HSE run on α-alumina, palladium-for-aluminum substitution (PdAl), charge -2, spin 1/2, about C1 symmetry, nucleus: O with 3 Al at 1.77 to 1.86 Å and 1 Pd at 2.10 Å, 2.1 Å from the atom with the most spin finished: isotropic hyperfine parameter a for ¹⁷O = -17.0 MHz, electron–nuclear dipolar coupling constant T for ¹⁷O (A∥ = A_iso + 2T) = -5.78 MHz, site spin magnetisation (Voronoi-cell integration) = 0.029 electrons, integrated s spin density inside the atomic PAW sphere = 0.002 electrons, PAW-sphere p spin population of the atom = 0.023 electrons
r²SCAN+rVV10 run on low-cristobalite SiO₂(101) (single-silanol coverage: 4.9 nm⁻²), band of the O-H stretch of OH bonded to Hf and Si (one mode per cell) at the reacting site after the step La-O-H* + HfCl4 → La-O-HfCl3* + HCl (earlier: LaCp3 binds at O-H and loses Cp as CpH, then H2O replaces the grafted group's Cp with OH, releasing CpH (twice)), computational cell 1.6 nm² in area (remark: not checked against measurements; the product may have lower forms) finished: per-cell infrared absorption intensity for light polarized normal to the surface = 8.5 km/mol
HSE06-D3(BJ)//r²SCAN+rVV10 run on β-Si₃N₄(0001) slab with 6.0 NH₂ and 6.0 NH surface sites per nm², reaction N-H* + SiH3(NsBu2) → N-SiH3* + HNsBu2 (first ligand exchange; NsBu2 = di-sec-butylamido), simulation box cross-sectional area: 1.50 nm2 finished: E_LUMO − E_vac of the slab after reaction, with any gaseous byproduct removed = -0.81 eV
r²SCAN run on a-InGaO (In:Ga = 1:5), O atom (bonded to 2 In and 2 Ga; 3.84 Å from the defect) at an O vacancy holding two H (charge +2; as one H on metal and a hydroxyl; the missing O was bonded to 3 Ga; nearest metals Ga at 1.9 Å, Ga at 1.9 Å, Ga at 3.1 Å, Ga at 3.8 Å and Ga at 3.9 Å) (remark: such values missed their lab check; a learned potential made the glass) finished: ¹⁷O quadrupole coupling C_Q (eQV_zz/h) = 2.73 MHz, asymmetry ηQ of the quadrupole coupling tensor = 0.42
rev-vdW-DF2 run on the reaction CHN(CH)CHCHN* → CHN(C)CHCHN* + H* on Co/Si-terminated CoSi2(110) (remark: not checked against measurements; the surface itself rearranges) finished: reaction energy for separately adsorbed reactants and products = 0.21 eV
r²SCAN+rVV10 on rescaled rev-vdW-DF2 geometries run on fluorine interstitial in the subsurface region of Ru(101̄1), 1.5 F atoms/nm², lowest-energy site 2.15–4.3 Å below the surface (remark: the same calculation in rev-vdW-DF2 missed its lab check on pure metals; metastable, as a structure with a displaced host atom lies lower) finished: absorption energy of fluorine with respect to gaseous HF minus half a molecule of H₂ (negative values are exothermic) = 5.52 eV, E_rel with respect to F_ads = 6.28 eV
r²SCAN run on zinc-blende SiGe (F-43m), Re on Si's site, an ordered alloy, in its lowest form at each charge (remark: not checked against measurements) finished: (0/-) acceptor level above the valence band = 0.23 eV, pressure derivative of the (0/-1) level position above the valence-band maximum = -5 meV/GPa, pressure derivative of the (0/-1) level depth below the conduction-band minimum = -13 meV/GPa
r²SCAN+rVV10//rev-vdW-DF2 run on surface reaction Al(CH₃)₃* → Al(CH₃)₂* + CH₃* on the (211) facet of Rh precovered with 1.7 acac nm⁻², 1.78 nm² cell, acac: acetylacetonate (remark: the same calculation in rev-vdW-DF2 missed its lab check on clean surfaces' barriers; an adsorbed state may be short-lived; it may split as it lands; only an estimate, as no saddle converged; the slab's lower magnetic state isn't used) finished: activation energy (Ea) relative to the adsorbed reactant state = 0.33 eV
PBE0-D3(BJ)/SMD//B3LYP-D4 run on Si nitride Si-N bond cleavage by HF₂⁻ (SiF₃-N(SiH₃)₂ cluster, aqueous phase), 2 added explicit waters, c(etchant) = 1 mol/L, along the associative path (remark: this method missed its lab check; the change with temperature is unreliable; ωB97M-V's Si-N barriers are far below those from measured etch rates) finished: log10 of the Eyring rate constant per bond (s⁻¹) at 80 °C and 1 M etchant = 6.0
HISS run on an O vacancy near the interface of amorphous HfO2 on monolayer WS2, 1.6 Å into the amorphous HfO2 from interface 2, total charge +1, reaction: H in the O vacancy → the vacancy + H on a nearby anion (remark: one path at one site in one model; may include a change elsewhere in the stack; not checked against measurements) finished: forward reaction barrier = 3.03 eV
r²SCAN with semicore states run on amorphous 1:3:6 indium-gallium-zinc oxide, Ga atom (bonded to 4 O at 1.81 to 1.92 Å), no defects, quench #5 (remark: such values missed their lab check; a learned potential made the glass) finished: ⁷¹Ga quadrupole coupling constant (C_Q) = -21.6 MHz
PBEsol on HSE06 geometries run on Al₂SiO₅/GaN(0001), interstitial H (charge +1; 5.4 Å into the GaN from the interface at the N face (000-1) of GaN; nearest its centre are H at 0.0 Å, N at 1.0 Å and Ga at 1.9 Å) in a stack (remark: atoms' shifts narrowly missed their lab check; one small model of the interface) finished: defect-induced N 1s core-level binding-energy shift without final-state effects, for an individual atom 1.0 Å from the defect centre = 0.72 eV, defect-induced Ga 2p core-level binding-energy shift without final-state effects, for an individual atom 1.9 Å from the defect centre = 1.27 eV, defect-induced Ga 2p core-level binding-energy shift without final-state effects, for an individual atom 2.3 Å from the defect centre = 0.36 eV, defect-induced Ga 2p core-level binding-energy shift without final-state effects, for an individual atom 2.4 Å from the defect centre = 0.38 eV, defect-induced Ga 2p core-level binding-energy shift without final-state effects, for an individual atom 2.5 Å from the defect centre = 0.37 eV, defect-induced N 1s core-level binding-energy shift without final-state effects, for an individual atom 2.5 Å from the defect centre = 0.67 eV
harmonic transition-state theory on r²SCAN+rVV10//rev-vdW-DF2 run on the reaction CCHCHCHC* → CCHCHCC* + H* on Si-terminated Mo5Si3(110) (remark: the same calculation in rev-vdW-DF2 missed its lab check on barriers; the barrier may be too low, as DFT didn't follow the whole path; a much lower path may exist) finished: log₁₀ of the forward rate constant kf (s⁻¹) at 200 °C = -2.1, log₁₀ of the forward rate constant kf (s⁻¹) at 300 °C = 0.8, log₁₀ of the forward rate constant kf (s⁻¹) at 400 °C = 2.8, log10 of the reverse rate constant in s⁻¹ at 300 °C, per site at unit coverages = 4.1
r²SCAN with semicore states run on a-InGaO (In:Ga = 3:1), In atom (bonded to 5 O at 2.06 to 2.20 Å), no defects, quench #7 (remark: such values missed their lab check, which had only other elements; a learned potential made the glass) finished: ¹¹⁵In quadrupole coupling C_Q (eQV_zz/h) = -174 MHz
HSE06 + a hydrogenic model with r²SCAN's band mass run on ordered InAs₀.₂₅P₀.₇₅ (No. 215), lithium interstitial (Liᵢ), atomically ordered alloy (remark: a lower state may be missing; this method missed its lab check) finished: (+/0) donor level above the valence band = 1.15 eV, (+/0) donor level below the conduction band = 0.00 eV
LAK on r²SCAN geometries run on Zn₂SnO₄ (P₄₁₂₂) with Ge/(Ge+Zn) = 3.12% (7.7×10²⁰ cm⁻³), periodically repeated neutral dopants, site with 6 O neighbors and point symmetry 2, r2SCAN lattice constants of the pristine host, no SOC (remark: the same calculation in HSE06 missed its lab check; another form is close in energy, and other methods may prefer it) finished: c-axis electron conductivity mass of the pristine host under equivalent rigid-band n-type doping = 0.460 m_0, m*_opt ⊥ c (undoped host, rigid bands, same n) = 0.470 m_0
LDA on r²SCAN+rVV10 geometries run on a free-standing (10-10) film of 6 cation layers cut from wurtzite (P63mc) GaN, 2×1 cell, bare, doped with 1 In for Ga per 33 Å² cell, dopants in the second cation layer (remark: the same calculation in r2SCAN+rVV10 missed its lab check) finished: segregation energy of In from the film's middle, negative if favorable = -0.088 eV per In
PBEsol ΔSCF on r²SCAN geometries run on o-phase Hf₀.₅Zr₀.₅O₂ MIM stack with TiN(111) as both electrodes, N atom (bonded to 2 Ti at 2.10 to 2.16 Å and 3 Zr at 2.16 to 2.26 Å; 2.4 Å from the defect's centre; 1.3 Å outside the electrode's outer plane that the polarization points towards) at a Ti vacancy (in the electrode's outer plane that the polarization points towards) in a stack (remark: atoms' shifts narrowly missed their lab check; one small model of the interface; atoms move off their sites; the stack's own moments are left out) finished: N 1s core-level shift relative to the same atom in the defect-free structure = -0.55 eV, N 1s ΔBE, initial-state part (with defect minus without, same atom) = -0.58 eV, final-state contribution to the N 1s core-level shift relative to the same atom without the defect = 0.03 eV
transition-state theory on rev-vdW-DF2//r²SCAN+rVV10 run on clean GaP(110), reaction Mg(C5H5)2(g) → MgC5H5* + C5H5* (dissociative adsorption; MgC5H5 goes to the P atom and C5H5 to the Ga atom) at two bonded surface atoms (bare Ga and bare P), 1.25 nm² cell (remark: r2SCAN+rVV10 missed its lab check on barriers) finished: common logarithm of the rate constant in s⁻¹ for the adsorbed reactant to cross the barrier at 400 °C = 4.5, common logarithm of the rate constant in s⁻¹ for the adsorbed reactant to cross the barrier at 550 °C = 6.0, common logarithm of the rate constant in s⁻¹ for the adsorbed reactant to cross the barrier at 700 °C = 7.1
r²SCAN+rVV10 run on polar orthorhombic (Pca21) ZrO2 with Mg on 6.25% of the cation sites and compensating vacancies on 3.12% of the O sites, (001) film at +2% biaxial strain, one quasi-random Zr30Mg2O62 cell, uniform polarization reversal with the polar and spacer layers swapping roles (remark: not checked against measurements) finished: energy difference between the reversed and initial states at fixed dopant positions = 15.3 meV per formula unit, Ps = ΔP/2 along the c axis = 37.1 μC/cm2
r²SCAN run on ordered Ga₀.₁₂₅Al₀.₈₇₅N (No. 8), palladium interstitial (Pdᵢ), atomically ordered alloy finished: r_min(Pd–N), charge state q = +4 = 2.08 angstrom, r_min(Pd–N), charge state q = +3 = 2.14 angstrom, r_min(Pd–N), charge state q = +2 = 2.10 angstrom, r_min(Pd–N), charge state q = +1 = 2.03 angstrom, r_min(Pd–N), charge state q = 0 = 2.03 angstrom, r_min(Pd–N), charge state q = -1 = 2.01 angstrom
r²SCAN-D4//ωB97X-D3(BJ) run on the gas-phase ligand exchange Ta(CH3)3Cl2 + GeH4 → TaH(CH3)2Cl2 + GeH3CH3 (remark: not checked against measurements) finished: H(products) − H(reactants) at 298 K = 11.9 kJ mol⁻¹
r²SCAN+rVV10 run on zinc and titanium co-doped AlN, hexagonal BN-like polymorph with planarity enforced, 16.7% and 16.7% of cation sites respectively, in-plane cell vectors of the wurtzite phase's (0001) plane scaled by +3% biaxial strain, one special quasi-random Al₃₂Zn₈Ti₈N₄₈ cell finished: effective coordination number of N = 4.1, mean bond length around N = 1.923 angstrom
r²SCAN+rVV10 run on bare rutile-type SnO₂(110), band of the symmetric Hf-O stretch of O bonded to Hf and two Sn (mixed with the skeletal bend at Sn bonded to six O; one mode per cell) at the reacting site after the step HfCl4 → HfCl3* + Cl*, computational cell 1.3 nm² in area (remark: such values missed their lab check in r2SCAN+rVV10; the product may have lower forms) finished: harmonic vibrational frequency = 647 cm-1
ωB97M-V/C-PCM//B3LYP-D4 run on aqueous cleavage of the Ge-O bond of GeH2(GeH3)-OH (a cluster model of germanium) by acid hydrolysis with H3O⁺, 3 added explicit waters, c(etchant) = 1 mol/L, along the associative path (remark: this method missed its lab check; the change with temperature is unreliable; rough, as its top isn't a saddle) finished: log10 of the Eyring rate constant per bond (s⁻¹) at 80 °C and 1 M etchant = 5.2, log10 of the Eyring rate constant per bond (s⁻¹) at 160 °C and 1 M etchant = 5.1
r²SCAN+rVV10 run on otherwise clean Ge(001)-2×1, reaction SiH2CH3* → SiH(CH3)* + H* (decomposition of an adsorbed fragment; the group's H moves to a surface Ge atom that is bonded to its site, and its Si atom bonds to a surface Ge atom that is bonded to its site) at neighbouring atoms of two dimers in one row (Ge-SiH2CH3 and Ge-H), 2.56 nm² cell (remark: this method missed its lab check on barriers; a state with two lone dangling bonds may have a lower, spin-polarized form; the reference surface relaxed to a lower form) finished: reaction barrier = 0.58 eV, ΔE‡_rev = 0.42 eV
optB88-vdW//rev-vdW-DF2 run on the reaction HCHO* → CH2* + O* on Al-terminated D023-ZrAl3(110) (remark: not checked against measurements) finished: reaction energy for separately adsorbed reactants and products = -2.07 eV
ωB97M-V//ωB97X-D3(BJ) run on gas-phase dissociative electron attachment e⁻ + MgCl(NEtMe) → MgCl⁻ + NEtMe (remark: not checked against measurements) finished: thermochemical threshold Eth(0 K) = 1.34 eV
r²SCAN run on AlN (aluminum nitride) (No. 186), vacant N site at the perfect screw dislocation of basal type, Burgers vector 1/3⟨11-20⟩, line along ⟨11-20⟩, core structure: shuffle set, in the middle of a six-membered ring, one defect per 12.4 Å of line (remark: this method missed its lab check in Si) finished: defect–dislocation binding energy for q = +1, positive for attraction = 1.28 eV, defect–dislocation binding energy for q = +3, positive for attraction = 2.75 eV, defect–dislocation binding energy for q = +2, positive for attraction = 1.83 eV, defect–dislocation binding energy for q = 0, positive for attraction = 2.05 eV, defect–dislocation binding energy for q = -1, positive for attraction = 3.08 eV, defect–dislocation binding energy for q = -2, positive for attraction = 3.23 eV
HSE run on Si₀.₇₅Ge₀.₂₅(001)/SiO₂ interface with Si₀.₇₅Ge₀.₂₅ pseudomorphically strained to Si, Si dangling bond (backed by two Si and one Ge, a centre of the Pb family) with added CH3 near the interface, in the Si₀.₇₅Ge₀.₂₅, 0.9 Å away from interface 1 (remark: one site in one model; its depth differs with its charge) finished: total spin magnetic moment (q = 0) = 0.00 μ_B
HSE run on hafnon (hafnium silicate), lanthanum–yttrium complex (LaHf–YHf), charge 0, spin 1, about C1 symmetry, nucleus: O with 1 Si at 1.65 Å and 1 Hf at 2.09 Å, with the most spin (remark: the defect's images may have set the spin's place) finished: isotropic hyperfine parameter a for ¹⁷O = -27.8 MHz, electron–nuclear dipolar coupling constant T for ¹⁷O (A∥ = A_iso + 2T) = -46.0 MHz, quadrupolar coupling constant χ of oxygen-17 = -9.29 MHz, asymmetry of the EFG tensor = 0.79, site spin magnetisation (Voronoi-cell integration) = 0.561 electrons, integrated s spin density inside the atomic PAW sphere = 0.011 electrons
r²SCAN+rVV10 run on a-GeO₂, reaction Ge-O + NH3 → Ge-NH2 + H-O of one molecule with one Ge-O bond, with the molecule sitting beside a single 1.76 Å bond picked because its product lies low, unreacted, with 4 O on the attacked Ge and 2 Ge on the leaving O at 142° to the bond (remark: a learned potential made the glass) finished: separation between the Ge under attack and the departing O = 1.85 angstrom, r(Ge_attacked–N_molecule) = 2.06 angstrom, N(molecule)–H(transferred) distance = 1.03 angstrom, distance d(O–H) between the leaving and transferred atoms = 2.48 angstrom